Computed values

[r2SCAN meta-GGA] Al2K2SO3 (space group #166) (remark: doubtful: it includes the strain energy of another functional's geometry): formation energy per atom = -2.4 eV atom⁻¹
[DFT (PBEsol)] ordered PbZr0.5Hf0.5O3 (space group #38): formation energy per atom = -2.6 eV atom⁻¹